First-principles data

Experiment gives TiB (Pnma) a density of 4.5 g/cm³ and a cohesive energy of 279 kcal/mol (298 K). At the r2SCAN meta-GGA level, TiB (Immm) shows a density of 4.46 g/cm³, a ΔE vs. competing phases of 92 meV per atom, an energy of cohesion of 6.24 eV per atom and a density of states at the Fermi level of 0.41 per eV per atom.

According to r2SCAN+U, Ni29Ir2O32 (C2/m) has a density of 7.31 g/cm³ and a ΔE vs. competing phases of 65 meV per atom.

At the r2SCAN meta-GGA level, MgPt2Sn3 (Pn-3m) shows a density of 9.95 g/cm³, a ΔE vs. competing phases of -34 meV per atom, an energy of cohesion of 4.46 eV per atom and a density of states at the Fermi level of 0.26 per eV per atom.

According to r2SCAN+rVV10, YB3O6 (C2/c) has a density of 3.82 g/cm³ and an energy of cohesion of 6.96 eV per atom.